Calculated properties

At the LDA level, ScAgZnAl (110) (F4̄3m) (6.8 Å film) (remark: doubtful: it includes the strain energy of another functional's geometry) shows a specific surface energy of 1.47 J/m2.

According to MACE-MPA-0 (machine-learned potential), AlTaNbW₅ (Pm) has a bulk elastic modulus of 278 GPa.

At the HSE06 level, Heusler ZrCu₂In shows a computed band gap Eg of 0.00 eV.

At the HSE06 level, neutral H at an interstitial site (Hᵢ) in Cd₅ZnS₅Te (Cm) (36-atom cell, from the pure elements) (remark: doubtful: it includes the strain energy of another functional's geometry) shows an energy of formation of 2.14 eV.

According to PBEsol, a Si-for-Ge substitution (SiGe) (site 5 of 6) in GeS₂ (Pc) (1 in 12) has a substitution energy of -0.97 eV.

According to PBEsol+DMFT, C15 TaCr₂ has a largest screened d-shell local moment in the paramagnetic phase of 0.227 μB and a largest instantaneous d-shell moment m_inst of 1.972 μB.

According to HSE06, the (110) surface of Pd8AgGa2 (C2/m) (7.6 Å film) (remark: doubtful: it includes the strain energy of another functional's geometry) has a specific surface energy of 1.40 J/m2.

At the MS0 level, a Si-for-As substitution (SiAs) in Ta₄AuC₂As (P6̄m2) (1 in 4) shows a DOS near EF (about ±0.4 eV) of 0.353 states/eV per atom.

According to HSE06, FeCo₃Ni₁₂ (Amm2) (remark: doubtful: the run may have ended in a false, metastable or unconverged electronic or spin state) has a net magnetization of 1.16 μB/atom.

At the LDA level, chalcopyrite AgGaS₂ (110) (I4̄2d) (8.0 Å film) shows an ionization potential of 6.15 eV.

According to r²SCAN+rVV10, a Bi-for-Mg substitution (BiMg) in Mg₂Sc₃MnS₈ (R3̄m) (1 in 4) has a substitution energy of 2.85 eV.

According to SG4, a Bi-for-Ge substitution (BiGe) in Pd₆Cu₂Ge (C2/m) (1 in 4) (remark: doubtful: it includes the strain energy of another functional's geometry) has a substitution energy of 1.15 eV.

At the PBEsol level, a Cu-for-Pd substitution (CuPd) in Pd₃In (Pm3̄m) (1 in 24) shows a DOS near EF (about ±0.4 eV) of 0.705 states/eV per atom.

At the LDA level, the neutral Ag vacancy (VAg) in ScAgPtO₄ (Imma) (28-atom cell, from the pure elements) (remark: doubtful: it includes the strain energy of another functional's geometry) shows an energy of formation of 1.08 eV.

According to HSE06, Zr₅NbC₆ (010) (C2/m) (14.7 Å film) has a DOS near EF (about ±0.2 eV) of 0.191 states/eV per atom.

At the r2SCAN level, neutral Se on the Rh site (SeRh) in LaRh₆Se₈ (R3̄) (30-atom cell, from the pure elements) shows an energy of formation of 1.65 eV.

At the PBEsol level, neutral Bi on the Sr site (BiSr) in SrBi₂ZrO₆ (R3) (40-atom cell) shows a net μ_spin per cell of 1 μB and a maximum site-projected spin moment of 0.159 μB.

According to r²SCAN+D3(BJ), Y₂SiSe (101̄0) (R3̄m) (4.7 Å film) has a DOS near EF (about ±0.2 eV) of 0.575 states/eV per atom.

According to HSEsol, the (110) surface of Hf4RuZn3 (P4/mmm) (11.5 Å film) has a computed band gap Eg of 0.00 eV.

At the HSE06+D3(BJ) level, a Te-for-S substitution (TeS) (site 1 of 2) in Hf₂TaS₄Se₂ (P3̄m1) (6.25% Te) (remark: doubtful: the k-mesh, or the interpolation on it, may be too coarse) shows a DOS near EF (about ±0.4 eV) of 0.206 states/eV per atom.

According to r2SCAN, the (101) surface of La2Au2Al (P4/mbm) (10.8 Å film) has a computed band gap Eg of 0.00 eV.

At the MACE-MPA-0 (machine-learned potential) level, a neutral Cr vacancy in CrMnRuSb (F-43m) (32-atom cell, from the pure elements) shows an energy of formation of -0.16 eV.

At the PBEsol level, TaTi₄Tl₃ (Cmmm) shows a mass per unit volume of 11.19 g/cc, a ⟨dNN⟩ of 2.827 Å, a cell parameter a of 6.492 Å, a b lattice parameter of 9.553 Å, a c lattice constant of 4.717 Å and a mean Ti–neighbor distance (12 nearest neighbors) of 3.019 Å.

According to r2SCAN, the neutral Ga vacancy (VGa) in BaCaGa₂Si₂ (P6₃/mmc) (36-atom cell) has a DOS near EF (about ±0.4 eV) of 0.356 states/eV per atom.

At the SG4 level, an As-for-S substitution (AsS) (site 2 of 4) in Mo₃SnS₄Se₄ (P3m1) (1 in 12) shows a DOS near EF (about ±0.4 eV) of 0.224 states/eV per atom.

According to PET-OMAD-S (machine-learned potential), Cu₈Si₃Ge (I4mm) has a ΔHf of -0.02 eV/atom.

At the r2SCAN level, TiNb₂Mo₆ (P1̄) shows a DOS near EF (about ±0.2 eV) of 0.635 states/eV per atom.

According to r2SCAN, Ce₂Si₇ (Cmmm) has a computed band gap Eg of 0.00 eV.

At the PBEsol level, neutral Al on the Mg site (AlMg) in MgNi₂Al (Fm3̄m) (32-atom cell) shows a DOS near EF (about ±0.4 eV) of 0.544 states/eV per atom.

At the r²SCAN+SOC level, RhCoP (100) (P4/nmm) (3.5 Å film) shows a specific surface energy of 1.88 J/m2.

According to PBEsol, an Ag-for-Cu substitution (AgCu) in Cu₂MnGeSe₄ (I4̄2m) (1 in 8) has a substitution energy of 0.34 eV.

According to r2SCAN, the (110) surface of Ni3InAl2 (P4/mmm) (6.2 Å film) (remark: doubtful) has a DOS near EF (about ±0.2 eV) of 0.549 states/eV per atom.